With LC-ωPBE-D3(BJ)/SMD//B3LYP-D4, we obtain for H₂PO₄⁻-promoted hydrolytic scission of the Si–N bond of the Si3N4 model cluster SiF₃-N(SiH₃)₂ in water (3 additional explicit water molecules, 1 M etchant, associative mechanism) (remark: this method missed its lab check; another path, with a much lower barrier, may be taken instead; ωB97M-V's Si-N barriers are far below those from measured etch rates) an activation free energy at 25 °C (largest rise from the reactants or any earlier minimum, on or off the pathway) of 50.5 kJ mol⁻¹ and a log10 of the Eyring rate constant per bond (s⁻¹) at 25 °C and 1 M etchant of 4.0.
With GGA-PBEsol, we obtain for Ti substituting for Co at the coincidence interface of Si-terminated CoSi2(111) with β-Si3N4(0001) (Γ = 1/0.49 atoms/nm², 4:1 interface supercell, twisted by 0°, Si₃N₄ lattice strained -1.2% and -1.2%) (remark: the same calculation in r2SCAN missed its lab check; an idealized interface, with no sites tried inside the Si3N4; the fracture surfaces are metastable) a Rice-Wang change in cleavage work per impurity atom (negative when embrittling), impurity left on the CoSi₂ side of the cleaved interface of 0.12 eV.
Calculations on the gas-phase reaction Zn(C2H5)(acac) → Zn(acac) + C2H5 (acac: acetylacetonate) with ωB97M-V//PBE0-D3(BJ) (remark: not checked against measurements) yield a ΔrH(298 K) of 287.2 kJ mol⁻¹.
With r2SCAN-D4//ωB97X-D3(BJ), we obtain for the gas-phase dissociation Et2S → CH3CHSCH2CH3 + H (parent molecule: diethyl sulfide) (remark: not checked against measurements) a D_0 of 3.65 eV.
With transition-state theory on HSE06-D3(BJ)//r2SCAN+rVV10, we obtain for the reaction Mo(CO)6 → MoC6O6(NH2)* (in which the surface's Si-N bond parts, with what it took from the surface in brackets) at a full inhibitor layer of trichloro(propyl)silane (bound by Si(nPr)Cl3 + H* → SiC3H7Cl2* + HCl; 2.6 per nm²) on NH₂/NH-terminated amorphous Si₃N₄ (4.3 NH₂/nm², 4.3 NH/nm²) (in-plane cell area 1.16 nm², pressure of the gas 10 Pa) (remark: not checked against measurements; a higher saddle may lie on the way; an unconfirmed saddle; its edge-sharing tetrahedra may be unusually reactive; one patch of a glass that a learned potential made; the product can fall back, so it assumes a further step that takes 1 s; the slab has a lower form; with estimated vibrations) a log10 of the net rate per site in s⁻¹ at 150 °C, ignoring competing reactions of -32.1, a log10 of the net rate per site in s⁻¹ at 250 °C, ignoring competing reactions of -26.2 and a log10 of the net rate per site in s⁻¹ at 350 °C, ignoring competing reactions of -23.7.
With r²SCAN, we obtain for an O atom (bonded to 3 Ga at 1.83 to 2.11 Å) in amorphous InGaZnO4 (defect-free, quenched sample 1) (remark: such values missed their lab check; a learned potential made the glass) a ¹⁷O QCC (C_Q) of 6.05 MHz and an asymmetry parameter η of the electric field gradient tensor of 0.31.
Calculations on the reaction O-H* + MoO2Cl2 → O-MoO2Cl* + HCl at a full inhibitor layer of (dimethylamino)trimethylsilane (bound by SiMe3(NMe2) + H* → SiC3H9* + C2H7N; 3.9 per nm²) on amorphous Ta₂O₅ with 4.7×10¹⁴ OH/cm² (in-plane cell area 1.27 nm², pressure of the gas 10 Pa) with transition-state theory on optB88-vdW//r2SCAN+rVV10 (remark: not checked against measurements; from a constrained structure, not a true saddle; one patch of a glass that a learned potential made; the constraint may raise the top; the slab has a lower form; the true top may be higher; with estimated vibrations) yield an Arrhenius activation energy of the reaction from the adsorbed state at 400 °C of 2.58 eV, a log10 k_fwd (k_fwd in s⁻¹, adsorbed reactant) at 400 °C of -8.5 and a log10 of the reactive sticking coefficient at 400 °C of -22.0.
With GGA-PBEsol, we obtain for polar orthorhombic (Pca21) HfO2 ((111) film at 0% biaxial strain, uniform polarization reversal with the polar and spacer layers swapping roles) (remark: the same calculation in r2SCAN+rVV10 missed its lab check; another path to the same state is lower; real films switch at far lower fields) a forward-switching intrinsic Ec, from the steepest gradient of the energy–polarization path of 16.7 MV/cm and an intrinsic coercive field from max. dE/dP along the path, backward switching of 16.5 MV/cm.
With r²SCAN, we obtain for a Si dangling-bond defect (nearest neighbors: two O, one Si) near the Si₀.₇₅Ge₀.₂₅(110)/SiO₂ interface with the Si₀.₇₅Ge₀.₂₅ epitaxially strained to Si (1.4 Å into the amorphous SiO2 from interface 1, total charge 0, reaction: Si-H + H2O → Si-OH + H2) (remark: one path at one site in one model; the products have a lower arrangement; not checked against measurements) a backward barrier of 1.73 eV and an energy difference between final and initial states, E_f − Ei of -0.08 eV.
Calculations on the jump of one solute Fe atom into a neighboring Cu vacancy in Cu (Fm-3m) (2.53 Å jump with fractional vector 0, 0.5, 0.5) with r2SCAN + a wind-force scattering model (remark: this method missed its lab check; rough, as its electronic state may switch along the path; the functionals differ widely) yield an electron-wind coefficient K = Z*_wind ρ for current along the jump (negative for a push along the electron flow) of -193 micro-ohm cm.
With PBE0-D3(BJ), we obtain for gaseous WO2Br2 a dipole moment of 2.22 D, a HOMO level of -9.36 eV, a calculated HOMO-LUMO separation of 5.98 eV, a zero-point vibrational energy of 22.0 kJ mol⁻¹, a standard molar entropy at 298 K of 365 J/(mol K) and a harmonic wavenumber of the strongest infrared band of 1023 cm⁻¹.
Calculations on a top Sn atom (originally bonded to 5 O) carrying 2 CF3COO (the surface has 2 H on its O atoms) on bare (110) surface of rutile SnO₂ (cell area 1.29 nm²) with r2SCAN+rVV10 (remark: a state may be metastable; sensitive to the slab's thickness) yield a q_Bader(Sn) of 2.58 e, a total net charge on the ligands (Bader) of -1.37 e, an outward displacement Δz of the tin atom of 0.81 Å, a shortest Sn-surface bond distance, d_min of 2.04 Å and a residual coordination number of the Sn atom to the surface of 4.